Calculated properties

[DFT (PBEsol)] tetragonal PTO, [110] axis strained uniaxially by -1.6%: calculated Eg = 1.67 eV